DFT results

exit-channel complex of the gas-phase Mo(CH3)Cl4 + Al(CH3)3 → Mo(CH3)2Cl3 + Al(CH3)2Cl ligand exchange, in the doublet electronic state / ωB97X-D3(BJ) / Al-Cl internuclear distance for the bond formed in going from reactants to products: 2.26 Å / Mayer bond order of the Al–Cl bond formed in the reaction: 0.66